Simulation summary

We ran HSE06 hybrid DFT on Pd(Mg) in magnesia (charge -1, spin 1/2, about D4h symmetry, nucleus: Pd with 6 O at 2.24 to 2.38 Å, part of the defect and with the most spin) (remark: transition-metal guests' couplings missed their lab check; the orbital term is left out, and may be large) and found that its isotropic ¹⁰⁵Pd hyperfine coupling a is 121 MHz and its ¹⁰⁵Pd axial hyperfine constant b (with A∥ = a + 2b) is 45.5 MHz.